DFT results

r²SCAN predicts that a pair made of substitutional Sn on the Ga site and substitutional Cd on the Ga site in GaN (defect charge of 0) (remark: such values missed their lab check, which had only other elements) has a Ga 2p XPS binding energy shift from the pristine host (initial-state approximation, one atom 3.6 Å away from the defect center) of -0.19 eV, a Ga 2p XPS binding energy shift from the pristine host (initial-state approximation, one atom 4.0 Å away from the defect center) of -0.18 eV, an initial-state Ga 2p BE shift vs. the perfect crystal (avg. of 2 atoms, 4.2 Å from defect center) of -0.20 eV and an initial-state Ga 2p BE shift vs. the perfect crystal (avg. of 2 atoms, 4.6 Å from defect center) of -0.20 eV.